Simulation summary

[transition-state theory on HSE06-D3(BJ)//r2SCAN+rVV10 with a ωB97M-V cluster correction] single-silanol-terminated (101) surface of α-cristobalite SiO2 with a hydroxyl density of 4.9 nm⁻², etch step (*NH)2(*O)SiF + HCl(g) → (*NH)2SiClF + *OH (HCl breaking the Si-O back bond; NH in place of two of the site's O neighbours), 1.63 nm² cell (remark: r2SCAN+rVV10 missed its lab check on barriers): log10(r/s⁻¹) for barrier crossing per vacant site from the gas at 1 Torr and 25 °C = -25.4, log10(r/s⁻¹) for barrier crossing per vacant site from the gas at 1 Torr and 250 °C = -13.6, log10(r/s⁻¹) for barrier crossing per vacant site from the gas at 1 Torr and 600 °C = -7.2, log base 10 of the per-second reaction rate constant of the adsorbed species at 25 °C = -23.1, log base 10 of the per-second reaction rate constant of the adsorbed species at 250 °C = -8.1, log base 10 of the per-second reaction rate constant of the adsorbed species at 600 °C = -0.1
[DLPNO-CCSD(T)/CBS//B3LYP-D4 plus ωB97M-V/SMD solvation] Si–O bond scission by HF in water for the SiH3–OSiH3 cluster model of hydrogen silsesquioxane (HSQ), 3 further explicit waters, etchant at 1 mol/L, associative path (remark: this method missed its lab check; no saddle was found, so a constrained structure stands in for it): ΔG(TS3, Si–O cleavage) vs. separated reactants at 25 °C = 25.6 kJ/mol
[HSE06 hybrid DFT] Ti_ad on free-standing ML h-BN (remark: such values missed their lab check): trap level Et − Ev (2+/+) = -1.12 eV, (+2/+1) charge transition level relative to the vacuum level = -7.69 eV, trap level Et − Ev (+/0) = 2.49 eV, (+1/0) charge transition level relative to the vacuum level = -4.08 eV
[RPBE//rev-vdW-DF2] MoBr4 adsorbed on Mo(321) (remark: the same calculation in rev-vdW-DF2 missed its lab check): E_ads (negative if bound) = -4.36 eV, ΔEf (vs. Mo(s), HBr(g), H2(g)) = -5.40 eV
[r2SCAN with semicore states] amorphous In-Ga-Zn oxide (In:Ga:Zn = 5:1:3), In atom (bonded to 5 O at 2.08 to 2.24 Å) (the lower in coupling of 2 such), defect-free, quenched sample 2 (remark: such values missed their lab check, which had only other elements; a learned potential made the glass; the sign means little, as η is near 1): nuclear quadrupole interaction constant C_Q(¹¹⁵In) = -291 MHz
[HSE06 on r2SCAN+rVV10 geometries] 180° domain wall of (100) orientation in Hf0.5Zr0.5O2 in its polar orthorhombic Pca2_1 structure, with the tetragonal pattern reversed and the polar layers in register, cations ordered in planes that alternate along c (remark: not checked against measurements): domain wall energy per unit area = 304.5 mJ/m², barrier for the whole domain wall to move one step, with oxygen crossing the cation plane = 33.8 mJ/m²
[G₀W₀@r2SCAN + r2SCAN relaxation energies] CaF2 in Fm-3m, In replacing Ca (In_{Ca}) (remark: the host's gap may be too narrow; not converged with the cell's size; not checked against measurements): trap level Et − Ev (+/-) = 7.42 eV
[ωB97M-V//PBE0-D3(BJ)] gas-phase reaction Hf2F8 → 2 HfF4 (remark: not checked against measurements): 298 K dissociation enthalpy = 100.7 kJ/mol
[DFT-LDA] zinc blende ZnO doped with 16.7% Mg on the cation sites, stress-free, one quasi-random Zn40Mg8O48 cell (remark: not checked against measurements): relative energy (wurtzite phase = 0) = 18.0 meV per formula unit
[HISS] a Si vacancy near the interface of HfO2 on Si(001), 1.7 Å into the Si from interface 1, the upper (001) face of Si against HfO2, at a site bonded to 4 Si, Fermi level at the VBM of Si, against Si (remark: one site in one model; not converged with the cell's size; not checked against measurements): defect formation energy in charge state 0 = 4.17 eV, defect formation energy in charge state -1 = 4.91 eV
[HSE06-D3(BJ)//r2SCAN+rVV10] CuCl2(001), reaction Cu* + 2 Cl* + H2(g) → Cu vacancy + CuHCl(g) + HCl(g) at a top Cu atom (originally bonded to 4 Cl), 1.67 nm² cell (remark: r2SCAN+rVV10 missed its lab check on which materials etch; a lower magnetic state may exist; its electronic state is in doubt): overall reaction energy, normalised to the number of atoms removed = 4.82 eV
[r2SCAN+rVV10] layered hexagonal AlN doped with 16.7 cat% Sc, held flat, clamped to the wurtzite phase's (0001) plane at -2% biaxial strain, one quasi-random Al40Sc8N48 cell (remark: not checked against measurements): ΔE vs. wurtzite film = 493.4 meV per formula unit
[a collision-limit estimate on ωB97M-V//PBE0-D3(BJ) with Lindemann falloff] gas-phase reaction OCHCHCO → OCCHCO + H (remark: not checked against measurements): log10 of an upper bound on the rate constant in s⁻¹ at 300 °C, in 100 Pa of N2 = -17.2
[r2SCAN on r2SCAN+rVV10 geometries] pristine NiAl (110) facet, Si atom (bonded to 2 Ni and Al of the surface) of reacted SiI4 (split into Si (on Al and Ni) and 4 × I (on Al and Ni)), coverage 1.08 per nm² (remark: other products may be lower): ground-state partial charge on Si from Bader analysis = -0.02 e, Bader charge on Si in the core-hole state, including the charge of the hole = -0.67 e, change in adsorbate Bader electron population from the ground state to the core-hole state (overestimates electron transfer) = 1.62
[ωB97M-V/SMD//B3LYP-D4 with no outer waters] aqueous conversion of [WO(C4H4O6)(OH)2(H2O)] (distorted octahedral, singlet, ligand bound by 1 alcohol O and 1 carboxyl O, protonated at alcohol O and carboxyl O) to [WO(C4H4O6)(OH)2] (octahedral, singlet, ligand bound by 1 alcohol O, 1 alcohol OH and 1 carboxyl O, protonated at carboxyl O and coordinated alcohol O), balanced by liquid water; ligand, in any protonation state: L-tartrate (remark: not checked against measurements): standard Gibbs energy change at 25 °C = 7.6 kJ/mol
[rev-vdW-DF2 with HSE06 band edges] YAl3N4 in Cm, Si replacing Al (Si_{Al}), an ordered alloy, on the 2a site with 4 N neighbours at a mean 1.96 Å, with the pure elements as reservoirs (remark: not checked against measurements): formation energy with the Fermi level at midgap = 0.53 eV, preferred defect charge q with the electron chemical potential at mid-gap = 1 e
[PBEsol ΔSCF on r2SCAN+rVV10 geometries] clean m-ZrO2(-111), F atom (bonded to 2 Zr of the surface) of reacted NF3 (split into NO (with O from the slab, with no bond to the surface) and 3 × F (on Zr)), coverage 0.75 per nm² (remark: its lab check passed, but had no case like this; other products may be lower): F 1s XPS binding energy referred to the vacuum level of the surface before adsorption and calibrated to a single measured peak = 690.05 eV
[LAK with a full core hole on r2SCAN geometries] a-InGaZnO4, hydroxyl's O at interstitial H (charge +1) (remark: such values missed their lab check; a learned potential made the glass; some sites aren't minima in HSE06; some sites include a lasting rearrangement of the glass): O K-edge absorption onset averaged over the 11 sites bonded to 1 In and 2 Zn (0.25 Mb threshold, 1 eV broadening, calibrated to the measured ZnO peak) = 533.73 eV, spectral center of mass of the oxygen K-edge XAS within 528–548 eV, after 1 eV broadening and alignment to the measured ZnO peak, mean over 61 sites = 539.41 eV, spectral centre of mass of the O K-edge absorption (528 to 548 eV, 1 eV smearing, calibrated using the measured peak of ZnO, minimum among 61 sites) = 538.94 eV, max E_centroid across 61 sites for O K-edge XAS (528–548 eV, 1 eV broadening, calibrated on the measured ZnO peak) = 540.10 eV, O K-edge centroid scatter (1σ, 61 sites) = 0.24 eV, mean O K-edge absorption centroid energy of the 4 O atoms bonded to 1 Ga and 1 Zn (window 528–548 eV, broadening 1 eV, energy scale calibrated to the measured peak of ZnO) = 539.33 eV
[ωB97X-D3(BJ)] the gas-phase oxidative addition Rh(CH2CHCH2)(CO) + CH3CH2I → Rh(CH2CHCH2)(C2H5)I(CO): singlet TS entropy relative to isolated reactants (T = 298 K, p = 1 bar) = -189.6 J/(mol K), ΔE_ZPE (singlet TS minus separated reactants) = 0.3 kJ/mol
[transition-state theory on r2SCAN+rVV10 (no better than guessing on published processes)] TiN(111), with a full layer of NH in the places of the next N versus amorphous HfO2 with 6.7 OH per nm², initial uptake of MoO2Cl2 with no inhibitor, precursor at 10 Pa (remark: this method missed its lab check on sticking probabilities; first steps on ideal surfaces, not a film's selectivity; one patch of a glass that a learned potential made; the limits are for a further step that takes 1 s or no time; this approach missed its lab check on selectivity): lower limit of log10 of the uptake rate on NH-covered TiN over that on HfO2 (250 °C) = -4.4, lower limit of log10 of the uptake rate on NH-covered TiN over that on HfO2 (400 °C) = -5.6, lower limit of log10 of the uptake rate on NH-covered TiN over that on HfO2 (550 °C) = -5.3, upper limit of log10 of the uptake rate on NH-covered TiN over that on HfO2 (250 °C) = -0.4, upper limit of log10 of the uptake rate on NH-covered TiN over that on HfO2 (400 °C) = -1.0, upper limit of log10 of the uptake rate on NH-covered TiN over that on HfO2 (550 °C) = -1.5
[HSE06+rVV10 on r2SCAN+rVV10 geometries] one Pt atom on free-standing monolayer 1H-WSe2 with two neighbouring Se vacancies in the upper face (remark: the same calculation in r2SCAN+rVV10 missed its lab check): Eb at the lowest-energy site, relative to the free atom (positive = bound) = 6.00 eV, energy of the lowest-energy site referenced to the adatom on the pristine sheet = -3.42 eV
[transition-state theory on optB88-vdW//r2SCAN+rVV10] TiN(100) (clean surface), reaction Ru(EtCp)(dmpd) → Ru(dmpd)* + EtCp* (Ru(EtCp)(dmpd) = (2,4-dimethylpentadienyl)(ethylcyclopentadienyl)ruthenium) at a full inhibitor layer of butylphosphonic acid (bound by BuPO3H2 → PC4H10O3* + ½ H2; 5.6 per nm²), 1.78 nm² cell, gas at 10 Pa (remark: not checked against measurements; a surface atom is drawn up, over an unknown barrier; from a constrained structure, not a true saddle; its electronic state is in doubt; with estimated vibrations): decadic logarithm of the rate coefficient in s⁻¹ for reaction out of the adsorbed state at 250 °C = -92.3
[r2SCAN meta-GGA] wurtzite Al0.75Sc0.25N with Hf on 18.8% of the cation sites and compensating vacancies on 6.25% of the cation sites, stress-free, one quasi-random Al24Sc12Hf9N48 cell: piezoelectrically stiffened longitudinal sound velocity along the c axis = 6.65 km/s
[r2SCAN meta-GGA] interstitial H at the coincidence interface of NiAl(110) with bcc Ta(110), one solute atom per 0.70 nm², matched at 2:3 surface cells, rotated by 0°, Ta strained by 0.1% and 0.1% (remark: this method missed its lab check; an idealized interface, with no sites tried inside the Ta; the conductor would break within itself first): change in Griffith work of interfacial separation per solute atom (Rice-Wang, negative if embrittling), solute on the NiAl fracture surface = -0.09 eV, change in Griffith work of interfacial separation due to the solute, per unit area, solute on the NiAl free surface after cleavage = -0.02 J m-2
[vdW-DF2] HfF4 on W(110) precovered with 0.5 ML O in threefold hollow sites, (2×1) cell, coverage 0.88 per nm², intact: shortest adsorbate–surface Hf–O distance = 2.33 angstrom
[PBEsol ΔSCF on r2SCAN+rVV10 geometries] clean β-Si3N4(0001) slab, C atom (bonded to 2 C and O, and to N of the surface) of intact adsorbed acetylacetone (enol), coverage 0.67 per nm² (remark: not checked against measurements; the surface is metastable, as it has a lower form; at best metastable, as a reacted form is lower): C 1s core-level shift relative to C bonded to O and 2 C in gas-phase Hacac (heavy-atom neighbors at 1.31, 1.38 and 1.49 Å) = 0.96 eV
[rev-vdW-DF2] the reaction CCHCHC(C)O* → CCHCHCO* + C* on Ir(211) (remark: not checked against measurements): reaction energy at infinite separation of the adsorbed species = -0.11 eV
[r2SCAN+rVV10] SO2 on Ru(0001) with every fcc hollow filled by H, coverage 0.99 per nm², intact (remark: a bond of the surface opens): shortest adsorbate–surface S–Ru distance = 2.29 angstrom, shortest adsorbate–surface O–Ru distance = 2.24 angstrom, largest Δd(S-O) on adsorption = 0.071 angstrom
[ωB97M-V//ωB97X-D3(BJ)] dissociative (e,2e) reaction of gas-phase TeF yielding Te⁺ and atomic F (remark: not checked against measurements): thermochemical threshold at 0 K = 12.49 eV
[harmonic transition-state theory on r2SCAN+rVV10//rev-vdW-DF2] CH2CNCH2* → CH2CN* + CH2* over the Si-terminated (011) facet of IrSi (b < a < c) (remark: the same calculation in rev-vdW-DF2 missed its lab check on barriers): base-10 logarithm of the forward reaction rate constant in s⁻¹ at 200 °C = 4.7, base-10 logarithm of the forward reaction rate constant in s⁻¹ at 300 °C = 6.3, base-10 logarithm of the forward reaction rate constant in s⁻¹ at 400 °C = 7.5, log10 of the reverse rate coefficient in s⁻¹ per surface site at 300 °C, for unit coverages of the reacting species = 0.7
[r2SCAN+rVV10//rev-vdW-DF2] reaction CNH* → CN* + H* on Si-terminated ZrSi2(021) (axes c < a < b) (remark: not checked against measurements): reaction energy at infinite separation of the adsorbed species = -0.57 eV
[rev-vdW-DF2] hydroxylated alpha-Al2O3 (0001) carrying 15.3 × 10¹⁴ bridging OH/cm², band of the skeletal bend at CH bonded to two C and Hf (the lower in wavenumber of 2 such; one mode per cell) at the reacting site after the step O-H* + Hf(MeCp)2Me(OMe) → O-Hf(MeCp)2(OMe)* + CH4, 1.4 nm² cell (remark: not checked against measurements; the product may have lower forms): absolute IR intensity A per cell (E-field perpendicular to the surface) = 0.1 km/mol